First-principles data

When the beta-CuGaO2 (100) surface is calculated with HSE06, as a correction to r²SCAN, the EA (HSE06) is 4.60 eV and the IP (HSE06, most stable facet) is 6.16 eV.
When the TaNbO2N2 (110) surface in #12 is calculated with HSE06, as a correction to r²SCAN, the EA (HSE06) is 4.45 eV and the IP_HSE06 is 7.50 eV.
We ran HSE06, as a correction to r²SCAN on the (010) surface of barium neodymium nickel oxide (BaNd2NiO5) in #71 (remark: about 0.9 eV less on a face of like energy; 4f levels left out) and found that its EA (HSE06) is 2.47 eV and its IP_HSE06 is 5.96 eV.
We ran HSE06, as a correction to r²SCAN on the Ruddlesden-Popper Sr2TiO4 (001) surface in #139 and found that its EA (HSE06) is 1.22 eV and its IP_HSE06 is 4.74 eV.
We ran HSE06, as a correction to r²SCAN on the orthorhombic LaGaO3 (121) surface and found that its EA (HSE06) is 2.00 eV and its IP_HSE06 is 7.46 eV.
We ran HSE06, as a correction to r²SCAN on the (01-12) surface of barium cadmium tantalum oxide (Ba3CdTa2O9) in #164 and found that its EA (HSE06) is 1.35 eV and its IP (HSE06, most stable facet) is 6.51 eV.
We ran HSE06, as a correction to r²SCAN on the (10-14) surface of ScGa(BO3)2 in R-3 and found that its EA (HSE06) is 2.23 eV and its IP_HSE06 is 8.74 eV.
We ran HSE06, as a correction to r²SCAN on the Pb2OF2 (110) surface in #137 and found that its EA (HSE06) is 2.87 eV and its IP (HSE06, most stable facet) is 6.85 eV.
When the CuAlTeSe (010) surface in #9 is calculated with HSE06, as a correction to r²SCAN, the EA (HSE06) is 3.60 eV and the IP (HSE06, most stable facet) is 5.78 eV.
We ran HSE06, as a correction to r²SCAN on the (001) surface of Pb2P2O7 in P-1 and found that its EA (HSE06) is 1.94 eV and its IP_HSE06 is 6.85 eV.
We ran HSE06, as a correction to r²SCAN on the (110) surface of strontium calcium tungsten oxide (Sr2CaWO6) in #87 (remark: from the mean of two faces 0.9 eV apart; the crystal distorts in a learned potential) and found that its EA (HSE06) is 1.68 eV and its IP (HSE06, most stable facet) is 6.29 eV.
When the (001) surface of Cu2CdGeTe3Se in Cm is calculated with HSE06, as a correction to r²SCAN, the EA (HSE06) is 4.28 eV and the IP (HSE06, most stable facet) is 5.01 eV.
We ran HSE06, as a correction to r²SCAN on the TbMg4O(BO3)3 (010) surface in #8 (remark: from the mean of two faces 0.9 eV apart; a learned potential puts a cut that couldn't be used 0.34 J/m² lower; the crystal distorts in a learned potential; 4f levels left out) and found that its EA (HSE06) is 2.00 eV and its IP_HSE06 is 7.88 eV.
We ran HSE06, as a correction to r²SCAN on the (010) surface of rubidium dysprosium zinc telluride (RbDyZnTe3) in #63 (remark: 4f levels left out) and found that its EA (HSE06) is 1.24 eV and its IP (HSE06, most stable facet) is 3.37 eV.
When the Ba2SrTeO6 (01-12) surface in #148 is calculated with HSE06, as a correction to r²SCAN (remark: from the mean of two faces 0.8 eV apart; about 1.3 eV less on a face of like energy), the EA (HSE06) is 0.19 eV and the IP (HSE06, most stable facet) is 5.57 eV.